Computed values

| Formula | System | Functional | Remark | E_vac − E_CBM [eV] |
|---|---|---|---|---|
| hafnium disulphide (HfS2) | ultrathin sheet | GGA-PBE | - | 5.3 |
| Bi2Te2Se | ultrathin sheet, -0.75% in-plane biaxial strain | PBE+D3 | - | 4.3 |
| GeBi2Te4 | ultrathin sheet | GGA-PBEsol | doubtful | 4.8 |
| CrFeBr6 | ultrathin sheet | revPBE | not the ground state | 5.9 |